Calculated properties

r²SCAN+rVV10//rev-vdW-DF2 gives CH3C(C)OH* → CH2C(C)OH* + H* on Ir(100) (remark: not checked against measurements) a reaction energy (each species adsorbed separately) of -0.10 eV.